Within r²SCAN, tetragonal Mn5 P4 [I4/m] is found to have a mean atomic volume of 15 Å³ per atom. Within r2SCAN+U, monoclinic H1 K1 O7 Se2 V1 [P2_1/m] is found to have a bulk modulus B of 37 GPa.